Calculated properties

DFT (r2SCAN) run on Au2 Ba6 Pd1 Rh1 (R3, #146) finished: Fermi-level density of states = 0.70 per eV per atom
DFT (r2SCAN) run on Au3 Ca2 P1 (Pmm2, #25) finished: Fermi-level density of states = 0.36 per eV per atom
DFT (r2SCAN) run on Au1 C4 Ti6 (Cmcm, #63) finished: Fermi-level density of states = 0.36 per eV per atom
DFT (r2SCAN) run on Al1 Pd2 Zr3 (P4/mmm, #123) finished: Fermi-level density of states = 0.91 per eV per atom